Simulation summary

With hybrid DFT (HSE06), we obtain for interstitial Mg in B-Ta2O5 (C2/c) (with the pure elements as reservoirs) (remark: a lower state may be missing; not checked against measurements) a defect formation energy at mid-gap of -4.52 eV, a thermodynamically stable charge state at EF = E_VBM + Eg/2 of 2 e and a defect formation energy at the valence band maximum (q = +2) of -9.28 eV.
With HSE06 on r²SCAN geometries, we obtain for an O atom (bonded to 2 In and 1 Ga; 3.05 Å from the defect) at an O vacancy (charge 0; the missing O was bonded to 3 In and 1 Ga; nearest metals Ga at 1.4 Å, In at 1.8 Å, In at 2.3 Å, In at 2.9 Å and Ga at 3.7 Å) in amorphous phase of In-Ga-Zn-O with 3:2:1 cation stoichiometry (remark: such values missed their lab check; a learned potential made the glass; the structure isn't a minimum in HSE06) a ¹⁷O NMR quadrupolar coupling parameter C_Q of 4.79 MHz.
With DFT (r2SCAN), we obtain for Si vacancy in CaSi2 (R-3m) (remark: this method missed its lab check on diffusion in compounds) a defect formation energy (effective), E_f^eff, for the on-stoichiometry crystal at 300 °C of 0.99 eV.
Calculations on gaseous ZnCl(OSiH3) (name: chloro(siloxo)zinc) with B2GP-PLYP-D3(BJ)//ωB97X-D3(BJ) (remark: not checked against measurements) yield a vertical ionization potential of 11.09 eV, an adiabatic ionization energy (AIE) of 10.42 eV, an electron affinity at the fixed neutral geometry of 0.19 eV, an adiabatic electron affinity Eea of 0.99 eV and a negative-ion vertical detachment energy of 2.47 eV.
Calculations on the reaction H2O(g) → OH* + H* (dissociative adsorption; OH goes to the Si adatom and H to the Si rest atom) at an adatom and the nearest rest atom (bare Si and bare Si) on clean Si(111)-2×2 with adatoms (1.54 nm² supercell) with RPBE//r²SCAN+rVV10 (remark: r2SCAN+rVV10 missed its lab check on barriers) yield a barrier height ΔE‡ referenced to the adsorbed reactant state of 0.31 eV, an ETS relative to the separated reactants of 0.22 eV and a reverse barrier of 2.25 eV.
Calculations on IrCp(CO)2 adsorbed on Ir(111) with detailed balance with unit sticking on RPBE//rev-vdW-DF2 (remark: the same calculation in rev-vdW-DF2 missed its lab check on binding energies) yield a base-10 logarithm of the desorption rate constant in s⁻¹ at 200 °C of 4.8, a base-10 logarithm of the desorption rate constant in s⁻¹ at 300 °C of 7.3 and a base-10 logarithm of the desorption rate constant in s⁻¹ at 400 °C of 9.1.
Calculations on an N atom (bonded to 3 C; one of 2 alike) of intact adsorbed 1,3-dimethylimidazol-2-ylidene on SiO₂ (amorphous, 4.1 surface OH per nm²) (adsorbate coverage of 0.69 per nm²) with r²SCAN ΔSCF on r²SCAN+rVV10 geometries (remark: its lab check passed, but had no case like this; one small patch, and a learned potential made the glass; the surface is metastable, as it has a lower form; at best metastable, as a reacted form is lower) yield a N 1s BE (vs. E_vac of the adsorbate-free surface, one-point calibration to experiment) of 407.21 eV.
With r²SCAN-D4//PBE0-D3(BJ), we obtain for the gas-phase reaction [ZnCl(NEtMe)]2 → 2 ZnCl(NEtMe) (remark: not checked against measurements) a heat of dissociation at 298 K of 178.6 kJ mol⁻¹.
With scalar-relativistic ωB97M-V, we obtain for the Na + Sb system (two neutral atoms in free space) (lowest-lying state found, measured from the free-atom dissociation limit) (remark: not checked against measurements) a two-body interaction energy at 0.2 Å separation of 10070.4 eV, a two-body interaction energy at 0.25 Å separation of 6200.6 eV, a two-body interaction energy at 0.3 Å separation of 4107.3 eV, a two-body interaction energy at 0.35 Å separation of 2865.5 eV, a two-body interaction energy at 0.4 Å separation of 2042.4 eV and a two-body interaction energy at 0.45 Å separation of 1472.4 eV.
With DFT (r2SCAN), we obtain for an O atom (bonded to 2 In and 1 Ga; to 2 In, 1 Ga and 1 Zn without the defect; 3.91 Å from the defect) at interstitial H (charge +1; as a hydroxyl; nearest metals Ga at 2.3 Å, In at 2.4 Å, Ga at 2.5 Å, Ga at 2.8 Å and In at 3.0 Å) in amorphous phase of In-Ga-Zn-O with 2:1:1 cation stoichiometry (remark: not checked against measurements; a learned potential made the glass; without the cell's charged background, about 0.2 eV higher per unit of positive charge; with the core hole its sign may differ) an initial-state ΔBE(O 1s) vs. the O mean in the defect-free film of -0.38 eV and an O 1s binding energy shift without final-state effects, relative to the same atom in the absence of the defect of -0.35 eV.
With LDA on r²SCAN+rVV10 geometries, we obtain for a freestanding (-111)-oriented monoclinic ZrO₂ (P21/c) thin film with a thickness of 5 cation layers (1 O replaced by 2 Cl apiece on each surface per 44 Å² cell) (remark: not checked against measurements) an E_surf (mean of both faces, relative to the crystal and free HCl and H2O at 0 K) of 0.5 J m⁻², an E − E_ref (ref.: bulk monoclinic P21/c with isolated HCl and H₂O at 0 K) of 130.0 meV per cation, a reaction energy relative to the bare film per O replaced by 2 Cl, consuming HCl and releasing H₂O (negative if favorable) of -2.284 eV and an abs. face-to-face vacuum-level offset of 0.00 eV.
Calculations on an In atom (bonded to 5 O; 3.28 Å from the defect) at an O vacancy (charge +2; the missing O was bonded to 3 In; nearest metals In at 2.1 Å, In at 2.2 Å, In at 2.3 Å, In at 3.2 Å and In at 3.3 Å) in amorphous In-Ga-Zn oxide (In:Ga:Zn = 3:1:1) with DFT (r2SCAN) (remark: such values missed their lab check, which had only other elements; a learned potential made the glass) yield a ¹¹⁵In quadrupole coupling C_Q (eQV_zz/h) of -145 MHz and a quadrupolar asymmetry parameter ηQ of 0.15.